Computed values

| compound | space group | case | method | residual resistivity [μΩ cm] | residual resistivity per defect concentration [μΩ cm per % of sites] |
|---|---|---|---|---|---|
| RuAl | Pm-3m | randomly placed P atoms on Al sites, 6.1 per 100 lattice sites, or 12% of the Al sites, atoms at rest, averaged over directions | r2SCAN + Kubo-Greenwood on PBEsol geometries | 10.2 | 1.7 |